Computed values

1. Cu2IrO6 (Pnnm): r2SCAN perceptual lightness L* 80, CIELAB a* -1, CIELAB b* (+ yellow, − blue) 1, C* (CIELAB color) 2
2. Cu4HgF12 (Immm): r2SCAN per-atom electron population of the occupied Cu(3d) states 8.9, copper 3d band centre (filled states only, Fermi level at zero) -3.51 eV, per-atom electron population of the occupied Hg(5d) states 9.9, mercury 5d band centre (filled states only, Fermi level at zero) -5.13 eV, per-atom electron population of the occupied F(2p) states 5.7, fluorine 2p band centre (filled states only, Fermi level at zero) -3.95 eV